We ran r2SCAN meta-GGA on PtRhNb2 (I4/mmm) and found that its formation energy is -0.61 eV per atom.
When CuRu4Zr5 (P4/mmm) is calculated with r2SCAN meta-GGA, the shear modulus is 76.2 GPa, the Young's modulus is 200 GPa, the Poisson ratio is 0.31, the density is 8.86 g/cm³, the hydrostatic bulk modulus is 174 GPa and the universal anisotropy index is 0.25.
We ran r2SCAN meta-GGA on SrRhZnSn2 (P4/nmm) and found that its interband ε2 (0.5 eV) is 60, its interband ε2 (0.75 eV) is 36, its interband ε2 (1 eV) is 29, its interband ε2 (1.25 eV) is 21, its interband ε2 (1.5 eV) is 17 and its interband ε2 (2 eV) is 20.
When OsNi2Na3O6 (C2/m) is calculated with r²SCAN+U, the hole mass (along a) is 3.8 m_e, the hole mass (along b) is 5.4 m_e and the hole mass (normal to the ab plane) is 39 m_e.
When Ta3V3Sn2 (Pmm2) is calculated with r2SCAN meta-GGA, the largest spin moment within a sphere is 1.06 μB.
When CaLaBi (I4/mmm) is calculated with r²SCAN+rVV10, the shear modulus is 27.6 GPa, the Young's modulus is 66.8 GPa, the Poisson ratio is 0.21, the density is 6.56 g/cm³, the hydrostatic bulk modulus is 37.5 GPa and the universal anisotropy index is 0.14.
We ran r2SCAN meta-GGA on Ir6WV (P-6m2) and found that its shear modulus is 209 GPa, its Young's modulus is 527 GPa, its Poisson ratio is 0.26, its density is 20.4 g/cm³, its hydrostatic bulk modulus is 366 GPa and its universal anisotropy index is 0.07.
When CuNi2La (R-3m) is calculated with r2SCAN meta-GGA, the plasma frequency is 3.32 eV, the rms Fermi velocity is 3.26 ×10⁵ m/s, the resistivity times mean free path is 15.6 ×10⁻¹⁶ Ω m², the lowest plasma frequency is 2.67 eV, the highest plasma frequency is 4.34 eV and the resistivity times mean free path along best axis is 9.67 ×10⁻¹⁶ Ω m².
When Y2Zn3Sn3 (Pmmm) is calculated with r2SCAN meta-GGA, the mean Bader charge (Y) is 1.50 e, the mean Bader charge (Zn) is -0.33 e and the mean Bader charge (Sn) is -0.67 e.
When bismuth manganite (P2_1/c) is calculated with r²SCAN+U, the other spins edge below the valence band top is 1.27 eV and the other spins edge above the conduction band bottom is 1.52 eV.
We ran r²SCAN+rVV10 on CrSI (Pmmn) and found that its mean Bader basin volume (Cr) is 10.2 Å³, its mean Bader basin volume (S) is 23.2 Å³ and its mean Bader basin volume (I) is 43.4 Å³.
We ran r²SCAN+rVV10 on CdTlRbBr6 (P312) and found that its distance to the next valence band is 0.00 eV.